DD-PBE0 on HSE06 geometries run on wurtzite AlN, (V(N)–Hf(Al)) defect complex, charge +1, spin 1/2, about Cs symmetry, nucleus: Al with 3 N at 1.88 to 1.91 Å, 3.01 Å from the atom with the most spin, mean of 2 alike finished: quadrupole coupling constant CQ(²⁷Al) = 7.63 MHz, ∫(ρ↑ − ρ↓) dV over the atom's Voronoi cell = 0.151 electrons
DD-PBE0 on HSE06 geometries run on alpha-Al2O3 (R-3c), C on Al's site next to Hf on Al's site, charge +1, spin 1/2, about C3 symmetry, nucleus: Al with 6 O at 1.82 to 2.14 Å, 3.19 Å from the atom with the most spin, mean of 3 alike (remark: this charge is never the stable one) finished: quadrupole coupling constant CQ(²⁷Al) = 5.27 MHz, ∫(ρ↑ − ρ↓) dV over the atom's Voronoi cell = 0.006 electrons